First-principles data

A Ga atom (bonded to 4 O; 3.61 Å from the defect) at interstitial H (charge +1; as a hydroxyl; nearest metals Ga at 2.3 Å, Zn at 2.6 Å, Zn at 2.6 Å, Ga at 3.1 Å and Zn at 3.1 Å) in amorphous gallium-zinc oxide (2:1 Ga:Zn) was studied in r2SCAN (remark: such values missed their lab check; a learned potential made the glass), where its quadrupole coupling C_Q of ⁷¹Ga equals 21.3 MHz and its field-gradient asymmetry η equals 0.46.
Within r2SCAN, a Ga atom (bonded to 4 O; to 5 O without the defect; 2.18 Å from the defect) at an O vacancy with two H 4.2 and 7.2 Å away (charge +2; as one H on metal and a hydroxyl; the missing O was bonded to 3 Ga; the metals nearest to the vacant site are Ga at 1.9 Å, Ga at 2.2 Å, Ga at 2.3 Å, Ga at 3.0 Å and Ga at 3.0 Å) in amorphous indium-gallium oxide (1:5 In:Ga) (remark: such values missed their lab check; a learned potential made the glass) is found to have a quadrupole coupling C_Q of ⁷¹Ga of -13.8 MHz and a field-gradient asymmetry η of 0.30.
Within r²SCAN with semicore states, a Ga atom (bonded to 5 O at 1.87 to 2.04 Å) (the higher in coupling of 2 such) in amorphous gallium-zinc oxide (5:1 Ga:Zn) (no defects, quench #7) (remark: such values missed their lab check; a learned potential made the glass) is found to have a quadrupole coupling C_Q of ⁷¹Ga of 8.0 MHz.
A Ga atom (bonded to 5 O; 3.50 Å from the defect) at an O vacancy with one H 3.0 Å away (charge -1; as H on metal; the missing O was bonded to 3 Ga; the metals nearest to the vacant site are Ga at 1.0 Å, Ga at 1.8 Å, Ga at 2.5 Å, Ga at 3.0 Å and Ga at 3.2 Å) in amorphous Ga2O3 was studied in HSE06 on r²SCAN geometries (remark: such values missed their lab check; a learned potential made the glass; metals trap two of the electrons; includes a lasting rearrangement of the glass), where its quadrupole coupling C_Q of ⁷¹Ga equals -21.9 MHz.
A Ga atom (bonded to 4 O; 1.73 Å from the defect) at an O vacancy (charge +2; the missing O was bonded to 1 In and 2 Ga; nearest metals Ga at 1.7 Å, In at 2.3 Å, Ga at 2.9 Å, Ga at 3.0 Å and In at 3.5 Å) in a-InGaZnO (In:Ga:Zn = 3:2:1) was studied in r2SCAN (remark: such values missed their lab check; a learned potential made the glass), where its quadrupole coupling C_Q of ⁷¹Ga equals -8.9 MHz and its field-gradient asymmetry η equals 0.83.
A Ga atom (bonded to 4 O at 1.82 to 1.87 Å) in a-InGaZnO (In:Ga:Zn = 1:4:1) (no defects, quench #5) was studied in r²SCAN with semicore states (remark: such values missed their lab check; a learned potential made the glass), where its quadrupole coupling C_Q of ⁷¹Ga equals 23.1 MHz.
A Ga atom (bonded to 4 O; 3.85 Å from the defect) at interstitial H (charge -1; as H on metal; nearest metals In at 1.9 Å, In at 2.1 Å, Zn at 2.7 Å, Zn at 2.9 Å and In at 3.1 Å) in a-InGaZnO (In:Ga:Zn = 5:1:6) was studied in r2SCAN (remark: such values missed their lab check; a learned potential made the glass; usually not the lowest form at this charge), where its quadrupole coupling C_Q of ⁷¹Ga equals 12.0 MHz and its field-gradient asymmetry η equals 0.82.
A Ga atom (bonded to 4 O; 3.69 Å from the defect) at interstitial H (charge -1; as H on metal; nearest metals Ga at 1.6 Å, Zn at 1.8 Å, Ga at 3.1 Å, In at 3.2 Å and Ga at 3.3 Å) in a-InGaZnO (In:Ga:Zn = 1:3:2) was studied in LAK on r²SCAN geometries (remark: such values missed their lab check; a learned potential made the glass; usually not the lowest form at this charge), where its quadrupole coupling C_Q of ⁷¹Ga equals 14.6 MHz.
A Ga atom (bonded to 4 O; 3.79 Å from the defect) at an O vacancy with one H 3.6 Å away (charge -1; as H on metal; the missing O was bonded to 2 In and 1 Zn; the metals nearest to the vacant site are Zn at 1.4 Å, Ga at 1.5 Å, In at 2.4 Å, Zn at 2.9 Å and Zn at 3.5 Å) in InGaZnO₄ quenched into the amorphous state at 3 K ps⁻¹ was studied in HSE06 on r²SCAN geometries (remark: such values missed their lab check; a learned potential made the glass; metals trap two of the electrons, and in HSE06 such forms are almost never as stable as charge +1), where its quadrupole coupling C_Q of ⁷¹Ga equals 12.9 MHz.
A Ga atom (with a share of the trapped electrons; neighbours O at 1.90, 1.90, 2.02 and 2.18 Å; nearest metal In at 2.65 Å; 1.71 Å from the defect) at an O vacancy with one H 3.3 Å away (charge -1; as H on metal; the missing O was bonded to 1 In and 2 Ga; the metals nearest to the vacant site are In at 1.5 Å, Ga at 1.7 Å, Ga at 2.7 Å, Ga at 3.5 Å and In at 3.7 Å) in amorphous indium-gallium oxide (1:1 In:Ga) was studied in r2SCAN (remark: such values missed their lab check; a learned potential made the glass; metals trap two of the electrons, and in HSE06 such forms are almost never as stable as charge +1), where its quadrupole coupling C_Q of ⁷¹Ga equals 12.2 MHz and its field-gradient asymmetry η equals 0.40.
A Ga atom (with a share of the trapped electrons; neighbours O at 1.89, 1.96 and 1.97 Å; nearest metal Zn at 2.41 Å; 5.71 Å from the defect) at interstitial H (charge -1; as a hydroxyl; nearest metals Zn at 2.2 Å, Zn at 2.4 Å, Zn at 2.4 Å, Zn at 2.5 Å and Zn at 2.6 Å) in amorphous gallium-zinc oxide (1:2 Ga:Zn) was studied in HSE06 on r²SCAN geometries (remark: such values missed their lab check; a learned potential made the glass; metals trap two of the electrons, and in HSE06 such forms are almost never as stable as charge +1; includes a lasting rearrangement of the glass), where its quadrupole coupling C_Q of ⁷¹Ga equals -30.4 MHz and its field-gradient asymmetry η equals 0.50.
A Ga atom (neighbours O at 1.81, 1.83, 1.87 and 1.88 Å; nearest metal In at 2.93 Å; 3.88 Å from the defect) at interstitial H (charge +1; as a hydroxyl; nearest metals Ga at 2.3 Å, Ga at 2.6 Å, In at 2.6 Å, In at 3.0 Å and Ga at 3.0 Å) in a-InGaZnO (In:Ga:Zn = 2:3:1) was studied in HSE06 on r²SCAN geometries (remark: such values missed their lab check; a learned potential made the glass), where its quadrupole coupling C_Q of ⁷¹Ga equals -24.5 MHz and its field-gradient asymmetry η equals 0.46.
Within r2SCAN, a Ga atom (bonded to 4 O; 2.50 Å from the defect) at interstitial H (charge -1; as a hydroxyl; nearest metals Ga at 2.4 Å, Ga at 2.5 Å, Ga at 2.7 Å, Ga at 2.8 Å and In at 3.2 Å) in amorphous indium-gallium oxide (1:2 In:Ga) (remark: such values missed their lab check; a learned potential made the glass; it may ionize in a larger cell; metals trap two of the electrons, and in HSE06 such forms are almost never as stable as charge +1) is found to have a quadrupole coupling C_Q of ⁷¹Ga of -14.8 MHz and a field-gradient asymmetry η of 0.52.
A Ga atom (bonded to 4 O; 3.10 Å from the defect) at an O vacancy with one H 4.1 Å away (charge -1; as H on metal; the missing O was bonded to 1 In and 2 Ga; the metals nearest to the vacant site are In at 1.6 Å, In at 1.6 Å, In at 2.9 Å, In at 3.2 Å and Ga at 3.5 Å) in amorphous In-Ga oxide (In:Ga = 2:1) was studied in r2SCAN (remark: such values missed their lab check; a learned potential made the glass; metals trap two of the electrons, and in HSE06 such forms are almost never as stable as charge +1), where its quadrupole coupling C_Q of ⁷¹Ga equals 15.7 MHz and its field-gradient asymmetry η equals 0.36.
Within LAK on r²SCAN geometries, a Ga atom (bonded to 4 O; 3.89 Å from the defect) (the higher in coupling of 2 such) at an O vacancy holding one H (charge +1; as H on metal; the missing O was bonded to 1 In and 2 Zn; nearest metals Zn at 1.9 Å, Zn at 1.9 Å, In at 2.8 Å, Ga at 3.2 Å and Ga at 3.4 Å) in amorphous In-Ga-Zn oxide (In:Ga:Zn = 1:1:2) (remark: such values missed their lab check; a learned potential made the glass) is found to have a quadrupole coupling C_Q of ⁷¹Ga of 28.4 MHz.
Within LAK on r²SCAN geometries, a Ga atom (bonded to 4 O; 3.74 Å from the defect) at interstitial H (charge -1; as H on metal; nearest metals Ga at 1.5 Å, Zn at 2.3 Å, Ga at 3.1 Å, Ga at 3.2 Å and Ga at 3.2 Å) in amorphous In-Ga-Zn oxide (In:Ga:Zn = 1:2:1) (remark: such values missed their lab check; a learned potential made the glass; usually not the lowest form at this charge) is found to have a quadrupole coupling C_Q of ⁷¹Ga of -21.6 MHz.
Within r²SCAN with semicore states, a Ga atom (bonded to 4 O at 1.82 to 1.88 Å) in a-InGaZnO (In:Ga:Zn = 2:1:3) (no defects, quench #7) (remark: such values missed their lab check; a learned potential made the glass) is found to have a quadrupole coupling C_Q of ⁷¹Ga of -6.9 MHz.
A Ga atom (bonded to 4 O; 3.34 Å from the defect) at an O vacancy holding one H (charge -1; as H on metal; the missing O was bonded to 2 Ga and 1 Zn; nearest metals Zn at 1.7 Å, Ga at 1.7 Å, Ga at 2.1 Å, Zn at 3.4 Å and Ga at 3.5 Å) in amorphous gallium-zinc oxide (1:1 Ga:Zn) was studied in HSE06 on r²SCAN geometries (remark: such values missed their lab check; a learned potential made the glass; metals trap two of the electrons), where its quadrupole coupling C_Q of ⁷¹Ga equals 12.2 MHz.
A Ga atom (bonded to 5 O; 2.64 Å from the defect) at an O vacancy holding one H (charge -1; as H on metal; the missing O was bonded to 3 In and 1 Zn; nearest metals In at 1.9 Å, Zn at 2.2 Å, In at 2.3 Å, In at 2.5 Å and Ga at 3.2 Å) in amorphous In-Ga-Zn oxide (In:Ga:Zn = 4:1:1) was studied in HSE06 on r²SCAN geometries (remark: such values missed their lab check; a learned potential made the glass; it may ionize in a larger cell; metals trap two of the electrons, and in HSE06 such forms are almost never as stable as charge +1), where its quadrupole coupling C_Q of ⁷¹Ga equals 23.9 MHz.
Within LAK on r²SCAN geometries, a Ga atom (bonded to 4 O at 1.82 to 1.95 Å) in a-InGaZnO (In:Ga:Zn = 1:3:6) (no defects, quench #8) (remark: such values missed their lab check; a learned potential made the glass) is found to have a quadrupole coupling C_Q of ⁷¹Ga of 19.9 MHz.
Within r2SCAN, a Ga atom (bonded to 5 O; to 4 O without the defect; 3.59 Å from the defect) at an O vacancy with one H 3.7 Å away (charge -1; as H on metal; the missing O was bonded to 2 In and 1 Ga; the metals nearest to the vacant site are In at 2.0 Å, In at 2.0 Å, In at 3.4 Å, In at 3.4 Å and In at 3.5 Å) in amorphous indium-gallium oxide (3:1 In:Ga) (remark: such values missed their lab check; a learned potential made the glass; metals trap two of the electrons, and in HSE06 such forms are almost never as stable as charge +1) is found to have a quadrupole coupling C_Q of ⁷¹Ga of -5.4 MHz and a field-gradient asymmetry η of 0.60.
Within LAK on r²SCAN geometries, a Ga atom (bonded to 5 O; 3.28 Å from the defect) at an O vacancy holding one H (charge +1; as H on metal; the missing O was bonded to 3 In; nearest metals In at 2.0 Å, In at 2.1 Å, In at 2.3 Å, Zn at 2.8 Å and Ga at 3.3 Å) in a-InGaZnO (In:Ga:Zn = 3:1:1) (remark: such values missed their lab check; a learned potential made the glass; includes a lasting rearrangement of the glass) is found to have a quadrupole coupling C_Q of ⁷¹Ga of -9.9 MHz.
Within r2SCAN, a Ga atom (with a share of the trapped electrons; neighbours O at 1.86, 1.88 and 2.05 Å; nearest metal Zn at 2.41 Å; 2.38 Å from the defect) at an O vacancy holding one H (charge -1; as H on metal; the missing O was bonded to 2 Ga and 2 Zn; nearest metals Zn at 1.3 Å, Ga at 1.9 Å, Ga at 2.4 Å, Zn at 2.5 Å and Zn at 2.9 Å) in a-InGaZnO (In:Ga:Zn = 1:1:4) (remark: such values missed their lab check; a learned potential made the glass; metals trap two of the electrons, and in HSE06 such forms are almost never as stable as charge +1) is found to have a quadrupole coupling C_Q of ⁷¹Ga of -29.6 MHz and a field-gradient asymmetry η of 0.72.